Calculated properties

We ran ωB97X-D3(BJ) on gaseous Ti(CH2Ph)Cl3 (name: (benzyl)trichlorotitanium) and found that its Ti Hirshfeld charge is 0.43 e, its Hirshfeld charge on the benzyl ligand is 0.01 e and its per-atom Cl Hirshfeld charge is -0.15 e.